First-principles data

rev-vdW-DF2//r2SCAN+rVV10 gives the reaction O-H* + O-Ti(OiPr)3* → (O)2Ti(OiPr)2* + iPrOH (later ligand exchange; following O-H* + Ti(OiPr)4 → O-Ti(OiPr)3* + iPrOH; the grafted Ti is bonded to two O and one OH of the surface) on monoclinic HfO2(001) bearing 7.6 bridging OH per nm² (hydroxylated) (1.06 nm² cell) (remark: not checked against measurements) a reaction energy to the separated products of 1.54 eV, a reaction energy at the most stable site found, to the separated products of 0.97 eV, an energy change to the adsorbed products, before desorption of 0.25 eV and a desorption energy of the gas-phase product of 1.28 eV. r²SCAN predicts that a Zn atom (bonded to 3 O and 1 H; to 4 O without the defect; 1.88 Å from the defect) at an O vacancy holding two H (charge +2; as one H on metal and a hydroxyl; the missing O was bonded to 1 In and 2 Zn; nearest metals Zn at 1.9 Å, Zn at 2.0 Å, In at 2.1 Å, In at 3.3 Å and Ga at 3.4 Å) in amorphous oxide with a metal composition of In:Ga:Zn = 3:1:2 (remark: not checked against measurements; a learned potential made the glass; without the cell's charged background, about 0.2 eV higher per unit of positive charge; with the core hole its sign may differ) has an initial-state chemical shift of the Zn 1s binding energy from its mean in the defect-free film of 1.10 eV and an initial-state Zn 1s core-level binding energy shift relative to the same atom in the defect-free structure of 1.09 eV. rev-vdW-DF2 gives Ni(CH2CHCH)Cp adsorbed on Ni/Si-terminated NiSi(010) (axes b < a < c) (remark: an adsorbate's ring lies on the surface, and has nearly left its metal) a shortest adsorbate-to-substrate Ni–Si bond distance of 2.17 Å, a nearest-neighbour distance from adsorbate Ni to surface Ni of 2.42 Å, a shortest adsorbate-to-substrate C–Ni bond distance of 2.09 Å, a shortest adsorbate-to-substrate C–Si bond distance of 1.91 Å, a r_max(C–C), adsorbate-internal bonds of 1.54 Å and a r_max(Ni–C), adsorbate-internal bonds of 2.06 Å. r²SCAN gives an O atom (bonded to 1 In and 3 Zn; to 1 In and 4 Zn without the defect; 3.28 Å from the defect) at an O vacancy holding one H (charge -1; as H on metal; the missing O was bonded to 1 In and 3 Zn; nearest metals Zn at 1.9 Å, Zn at 2.0 Å, Zn at 2.1 Å, In at 2.2 Å and Zn at 3.1 Å) in amorphous InZnO_x (In/Zn = 1/3) (remark: such values missed their lab check; a learned potential made the glass; it may ionize in a larger cell; metals trap two of the electrons, and in HSE06 such forms are almost never as stable as charge +1) a nuclear quadrupole coupling constant C_Q of ¹⁷O of 2.07 MHz and an electric-field-gradient (EFG) asymmetry η of 0.82. rev-vdW-DF2 gives the elementary step CO* → C* + O* on RuAl(110) (Al/Ru-terminated) a breaking C-O bond distance at the TS of 1.71 Å, a magnitude of the imaginary vibrational wavenumber at the saddle point, slab kept rigid of 486 cm-1, a net Bader charge on the adsorbate in the activated complex of -1.56 e and a ZPE correction to Ea,fwd of -0.08 eV. r2SCAN on r2SCAN+rVV10 geometries predicts that a surface O atom (bonded to 2 Si, and to Ta of the adsorbate; 0.3 Å below the adsorbate-free surface's top heavy atom) beside intact adsorbed Ta(NMe2)5 on dehydrated amorphous SiO2 with strained, exposed Si sites and 1.4 free OH/nm² (coverage 0.69 per nm²) (remark: one small patch, and a learned potential made the glass; the surface is metastable, as it has a lower form; at best metastable, as a reacted form is lower) has a Bader charge on O in the ground state of -1.54 e and a Bader charge on O in the core-hole state, including the charge of the hole of -0.92 e. ωB97M-V//ωB97X-D3(BJ) predicts that the gas-phase ligand exchange Ir(Me-amd)(CO)2 + AlCl3 → IrCl(CO)2 + Al(Me-amd)Cl2 (Me-amd: N,N'-dimethylacetamidinate) (remark: not checked against measurements) has a heat of reaction ΔH at 298 K of -0.7 kJ mol⁻¹, a Gibbs free energy of the products relative to the reactants at 100 °C and 1 bar of -4.5 kJ mol⁻¹, a Gibbs free energy of the products relative to the reactants at 200 °C and 1 bar of -5.6 kJ mol⁻¹, a Gibbs free energy of the products relative to the reactants at 300 °C and 1 bar of -6.6 kJ mol⁻¹ and a Gibbs free energy of the products relative to the reactants at 400 °C and 1 bar of -7.6 kJ mol⁻¹. LAK on r2SCAN geometries gives an O atom (bonded to 1 In and 2 Zn at 1.91 to 2.06 Å) in amorphous oxide with a metal composition of In:Ga:Zn = 1:1:2 (defect-free, quenched sample 7) (remark: such values missed their lab check; a learned potential made the glass) a nuclear quadrupole coupling constant C_Q of ¹⁷O of 4.81 MHz. PBEsol on rescaled r2SCAN geometries predicts that a free-standing (111) nanofilm (thickness 1.19 nm) of gold (Fm-3m, #225) (5 atomic layers, with 6.8 H atoms/nm² adsorbed in an ordered layer on the top face) (remark: this method missed its lab check on elements' work functions) has a work function Φ averaged over both faces of 5.17 eV. r2SCAN+rVV10//rev-vdW-DF2 predicts that SiBr2I2/MoSi2(110) (tetragonal phase, Mo/Si-terminated) (remark: the same calculation in rev-vdW-DF2 missed its lab check) has an adsorption energy E_ads (negative = bound) of -2.84 eV and a formation energy relative to HBr(g), SiH4(g), HI(g) and H2(g) of -5.77 eV. r2SCAN+rVV10 predicts that the reaction H2 → H* + H* (dissociative adsorption) on monolayer MoS2, with one top S in 16 missing (1.40 nm² cell) (remark: a much lower form of the product may exist; a structure isn't fully relaxed; charges from the smooth valence density) has a total Bader charge of the atoms that came from the gas (after the step, with any gaseous product gone) of -0.30 e. r2SCAN+rVV10 on rev-vdW-DF2 geometries gives an ordered monolayer of the thiol C6HF5S (R-SH → RS* + ½ H2, R = pentafluorophenyl) on pristine (110) facet of W (2.83 molecules per nm², 1 per cell) (remark: not checked against measurements; a packing with broken molecules is lower, so the layer may not last) a ΔE_rxn per molecule (vs uncoated surface + gas, negative if favourable) of -2.95 eV. PBEsol on r2SCAN geometries gives Bi diffusion by exchange with a vacancy in vanadium(III) nitride (P-6m2, #187) (on V's site, paired with a vacancy of V) (remark: not checked against measurements; a structure wasn't relaxed in its final electronic state; activation energies built on it missed their lab check) a migration energy in the (001) plane of 3.21 eV, an upper bound on the barrier to 3D long-range migration, Em of 3.41 eV and a highest saddle-point energy for solute jumps, relative to the most stable solute–vacancy pair of 1.67 eV. PBEsol on r2SCAN+rVV10 geometries predicts that a free-standing (0001) film of 6 cation layers cut from hexagonal (P-3m1) La2O3 (indexed on a 3.9 × 3.9 × 6.1 Å cell, 2×2 cell, bare, doped with 1 Si for La and 1 N for O per 53 Å² cell, dopants in the outermost cation layer) (remark: the same calculation in r2SCAN+rVV10 missed its lab check; includes a lasting rearrangement of the host) has a segregation energy relative to the film center (negative = favorable) of -1.735 eV per Si. LAK on r2SCAN geometries gives an O atom (bonded to 3 In; 1.83 Å from the defect) at an O vacancy holding two H (charge +2; as one H on metal and a hydroxyl; the missing O was bonded to 4 In; nearest metals In at 1.9 Å, In at 2.0 Å, In at 2.4 Å, In at 2.6 Å and In at 3.3 Å) in amorphous InZnO_x (In/Zn = 2/1) (remark: such values missed their lab check; a learned potential made the glass; includes a lasting rearrangement of the glass) a nuclear quadrupole coupling constant C_Q of ¹⁷O of 3.55 MHz. r2SCAN on r2SCAN+rVV10 geometries predicts that a C atom (in C12H33HfN4; bonded to 2 H, N and C; one of 4 alike) of reacted Hf(NEtMe)4 (turned into C12H33HfN4 (with H from the slab, on O)) on β-Si3N4(0001) with 6.0 OH and 6.0 NH per nm² (coverage 0.67 per nm²) (remark: the surface is metastable, as it has a lower form; other products may be lower) has a Bader charge on C in the ground state of 0.36 e, a Bader charge on C in the core-hole state, including the charge of the hole of -0.74 e, a core-hole-induced increase in the adsorbate's Bader electron count (overestimates CT) of 0.08 and a difference between the highest and lowest initial-state C 1s shifts of like atoms of 0.40 eV.